DFT results

compound; space group; functional; mean distance between the cadmium site and the 2 closest atoms [Å]
Cd2PCl2; C2/m, no. 12; DFT (r2SCAN); 2.469